Calculated properties

Within r²SCAN, a neutral Cd-on-As antisite in CdSiAs2 in P-4m2 (32-atom cell) is found to have a density of states within about 0.4 eV of the Fermi level of 0.205 states/eV per atom.